Calculated properties

When trigonal Rb₂Ni₉In₂Sn₅ (space group P-3m1) is calculated with r²SCAN+rVV10, the mean surface energy of the equilibrium morphology is 0.38 J m⁻², the dominant facet family's share of the equilibrium crystal shape (ECS) area is 74 %, the Wulff shape flatness is 5.31, the equilibrium crystal shape (ECS) elongation is 1, the equilibrium morphology sphericity is 0.60 and the formation energy of a 5 nm nanoparticle is -0.078 eV/atom.